Simulation summary

NbN (niobium nitride) in P-6m2, #187, Os on the Nb site, chemical-potential range limited by precipitation of the pure elements or by vacancies forming spontaneously, without other compounds as competing phases
functional: PBEsol on r2SCAN geometries
remark: not checked against measurements
solution energy of Os under Nb-rich conditions, relative to bulk Os: 4.52 eV
solution energy of Os under N-rich conditions, relative to bulk Os: 1.86 eV